Simulation summary

Formula & Space group & Theory & Elastic Debye temperature [K] \\
\hline
SnSrLa$_{2}$O$_{6}$ & #148 & DFT-PBEsol & 369.3 \\
Cu2CdGeSeTe3 & Cm & DFT-PBEsol & 213.1 \\